DFT results

At the r²SCAN level, AgAl4Mg in C2/m (+0.8% biaxial strain parallel to (001)) shows a lowest optical-branch frequency at the BZ center (negative for an imaginary mode) of 82.78 cm⁻¹. According to PBEsol+DMFT, Ca3VO4 in P2/c has a calculated E_g of 3.42 eV. According to HSE06, Cu2Hf3Pt in P4/mmm has a cell volume per atom of 17.5 Å3/atom. At the HSE06 level, AgNbO4Rb2 in I-4 shows a density ρ of 4.524 g cm⁻³, an average nearest-neighbor distance of 2.196 Å, a lattice parameter along the a axis of 6.413 Å, a unit-cell parameter c of 7.778 Å and an average distance between Rb and its 4 nearest neighbours of 2.992 Å. At the RS-DDH level, ClCs5I4 in Immm shows a calculated E_g of 6.44 eV. At the LDA (VWN) level, Sc2GaSi2 in P4/mbm shows an electronic DOS in a window of about ±0.2 eV centered on the Fermi energy of 0.359 states/eV per atom. According to PBEsol, TiNiSi in P4/nmm has a lowest optical-branch frequency at the BZ center (negative for an imaginary mode) of 171.6 cm⁻¹, a phonon resistivity ρ_ph perpendicular to c at T = 300 K of 31.40 μΩ-cm, a 300 K lattice-scattering resistivity along c of 37.25 μΩ-cm, a λ_ep of 0.166 and an electronic mean free path ℓ at 300 K of 8.650 nm. According to PBEsol, F3Li3O3W in R3 has a hole conductivity effective mass (directional harmonic mean) of 3.530 m_0, an arithmetic mean of the Voigt and Reuss shear moduli of 34.66 GPa, a polycrystalline Young's modulus (Hill) of 88.04 GPa, a second-order elastic constant C11 of 118.8 GPa, a second-order elastic constant C12 of 40.91 GPa and a second-order elastic constant C13 of 32.16 GPa. At the PET-MAD-S 1.6 (machine-learned potential) level, CsLi2As in R-3m shows a lowest optical-branch frequency at the BZ center (negative for an imaginary mode) of 37.19 cm⁻¹. At the PBEsol level, F6GaY in Fm-3m (-2% biaxial strain parallel to (001)) shows a cell volume per atom of 16.1 Å3/atom. At the PBEsol level, As2Ga5P3 in Cm (under 2 GPa pressure) shows a longest P bond length in the first coordination shell of 2.351 Å and a volume change of -2.379 %. At the PET-OMat-S (machine-learned potential) level, LaNi4Sc in F-43m shows a lowest optical-branch frequency at the BZ center (negative for an imaginary mode) of 110.2 cm⁻¹.